{"formula": "Mo0.5W0.5Te2 on MoTe2", "xc": "HSE06 with r2SCAN's spin-orbit shift", "calculated lower sheet's gap [eV]": 1.367, "calculated upper sheet's gap [eV]": 1.286}
{"formula": "InAs/InAs0.5625P0.4375 on InAs(001)", "xc": "HSE06 with spin–orbit coupling", "electron barrier from the first layer into the second [eV]": 0.200, "hole barrier from the first layer into the second [eV]": 0.108, "calculated first layer's gap [eV]": 0.300, "calculated second layer's gap [eV]": 0.607}